[LDA] monoclinic (P21/c) ZrO2 with Si on 3.12% of the cation sites, stress-free, one quasi-random Zr31SiO64 cell (remark: not checked against measurements): total energy difference with respect to the polar Pca2_1 polymorph = -37.2 meV per formula unit
[ωB97M-V//ωB97X-D3(BJ)] F-loss channel forming PO⁻ in DEA to gaseous POF (remark: not checked against measurements): E_th (thermochemical, 0 K) = 4.63 eV
[r2SCAN molecular dynamics] α-quartz SiO2(0001) with 9.7 geminal silanols per nm², recoil ejection of Si(OH)2 from the surface, one run with Si(OH)₂ recoiling as a unit at an initial 17.04 eV along the outward normal, bound to the surface by 2 Si–O bonds, its Si starting 1.00 Å below the uppermost atom, 1.44 nm² supercell at 0 K (remark: may be off, as the trajectory didn't conserve energy well): E_kin,⊥(Si(OH)₂) at t = 7.45 fs = 14.31 eV, E_kin,⊥(Si(OH)₂) at t = 16.48 fs = 9.35 eV, E_kin,⊥(Si(OH)₂) at t = 26.6 fs = 5.03 eV, E_kin,⊥(Si(OH)₂) at t = 42.45 fs = 1.42 eV, E_kin,⊥(Si(OH)₂) at t = 72.28 fs = 0.44 eV, E_kin,⊥(Si(OH)₂) at t = 119.58 fs = 0.18 eV
[HSE06] 4H-silicon carbide (P6₃mc, #186), Ti interstitial (Tiᵢ), 4H polytype, charge +1, spin 3/2, about C3v symmetry, nucleus: Si with 4 C at 1.86 to 1.97 Å and 1 Ti at 2.47 Å, 2.47 Å from the atom with the most spin, mean of 3 alike (remark: the isotropic part lacks core polarization): smallest-magnitude principal value of the ²⁹Si hyperfine tensor = 8.74 MHz, intermediate-magnitude principal value of the ²⁹Si hyperfine tensor = 9.34 MHz, largest-magnitude principal value of the ²⁹Si hyperfine tensor = 10.1 MHz
[scalar-relativistic r2SCAN] an isolated pair of neutral Mg and Te atoms, lowest electronic state found, spin-unrestricted: mean-square total spin ⟨S²⟩ at a distance of 0.6 Å = 0.25, mean-square total spin ⟨S²⟩ at a distance of 0.7 Å = 0.00, mean-square total spin ⟨S²⟩ at a distance of 0.8 Å = 0.00, mean-square total spin ⟨S²⟩ at a distance of 0.9 Å = 0.00, mean-square total spin ⟨S²⟩ at a distance of 1 Å = 0.00, mean-square total spin ⟨S²⟩ at a distance of 1.1 Å = 0.00
[ωB97M-V//ωB97X-D3(BJ)] gas-phase dissociative ionization e⁻ + InCpMe2 → InCpMe⁺ + CH3 + 2 e⁻ (remark: not checked against measurements): E_th (thermochemical, 0 K) = 8.32 eV
[r2SCAN ΔSCF on HSE06 geometries] o-Hf₀.₅Zr₀.₅O₂(100) on a-SiO₂, O atom (bonded to 2 Hf at 1.99 to 2.54 Å and 1 Zr at 2.04 Å; 2.7 Å from the defect's centre; 3.1 Å into the orthorhombic Hf0.5Zr0.5O2 from the interface) at an O vacancy (charge -2; 5.7 Å into the orthorhombic Hf0.5Zr0.5O2 from the interface) in a stack (remark: atoms' shifts narrowly missed their lab check; one small model of the interface; the alloy is an ordered stand-in): O 1s CLS vs. the same atom with the defect absent = -0.30 eV
[rev-vdW-DF2] BHOC(CF₃)(CHC(CF₃)(O)) on Rh(111): longest intra-adsorbate O-C bond length = 1.41 angstrom, longest carbon-carbon bond length in the adsorbate = 1.53 angstrom, longest intra-adsorbate C-F bond length = 1.36 angstrom
[B2GP-PLYP-D3(BJ)//ωB97X-D3(BJ)] the gas-phase dissociative ionization e⁻ + InCl2Br → InClBr + Cl⁺ + 2 e⁻ (remark: not checked against measurements): E_th (thermochemical, 0 K) = 16.46 eV
[RPBE//rev-vdW-DF2] fragmentation of surface-bound SiHN(C(CH₃)(NCH(CH₃)₂))(CH(CH₃)₂) into the adsorbates N,N'-diisopropylacetamidinate and SiH on the cobalt/silicon-terminated (100) face of CoSi, iPr-amd: N,N'-diisopropylacetamidinate (remark: not checked against measurements): reaction energy with each species adsorbed separately = -0.41 eV
[ωB97M-V//ωB97X-D3(BJ)] gas-phase ion-pair formation e⁻ + GeCl2(OMe2) → GeCl2⁻ + Me2O⁺ + e⁻ (remark: not checked against measurements): E_th (thermochemical, 0 K) = 9.00 eV
[BEEF-vdW on rescaled rev-vdW-DF2 geometries] atomic Cl on the Si-terminated tetragonal WSi2(112) surface, 1.2 Cl/nm², most stable site (remark: the same calculation in rev-vdW-DF2 missed its lab check on pure metals): adsorption energy (Cl taken from gaseous HCl minus ½ H2, negative if exothermic) = -1.55 eV
[PW6B95-D3(BJ)//ωB97X-D3(BJ)] intermediate in the gas-phase ligand-exchange reaction Nb(CH₃)₃Cl₂ + BH₃ → NbH(CH₃)₃Cl + BH₂Cl, singlet, both breaking and forming bonds present (remark: not checked against measurements): H(298 K) − ΣH(free reactants, 298 K) = -96.5 kJ/mol
[HSE06] vacancy of In beside a vacancy of Se in free-standing monolayer InSe (remark: not checked against measurements): binding energy E_b (neutral defects, positive = bound) = 1.45 eV
[ωB97M-V//ωB97X-D3(BJ)] gas-phase dissociation HfCp2Me⁻ → HfCpMe⁻ + Cp (remark: not checked against measurements; more diffuse functions might bind the anion more): energy change on dissociation at 0 K = 4.42 eV
[r2SCAN+rVV10] HfCp2Me2 adsorbed on W(110), with half a layer of O in threefold hollows (2×1), coverage 0.88 per nm², reacted: split into HfC11H13 (on O) and CH3 (on W), 1 Hf-C bond opened (remark: not checked against measurements; other products may be lower): energy of reactive adsorption from the gas phase, negative for exothermic adsorption = -2.17 eV